Calculated properties

Sc7BCl12 (11-20) surface (R3), terminated by Cl over Cl and Cl, from the bulk band edges / DFT-HSE06 / conduction band minimum below the vacuum level 3.45 eV
manganese metasilicate (MnSiO3) (C2/c) / r2SCAN+U / formation energy relative to the convex hull 5 meV/atom / theoretical density 3.75 g/cc; vs experimental value: MnSiO3 (rhodonite, P-1): density = 3.6 g/cm³